compound & case & method & minimum adsorbate–surface C–Rh distance [Å] & minimum adsorbate–surface I–Rh distance [Å] & maximum C–H bond distance in the adsorbate [Å] & carbon–carbon bond length in the adsorbate [Å] & intra-adsorbate C–I bond length [Å] \\
\hline
CH2CH2I adsorbed on Rh(111) precovered with 6.0 Cl per nm² & 1.01 nm² cell & rev-vdW-DF2 & 2.12 & 2.66 & 1.10 & 1.50 & 2.19 \\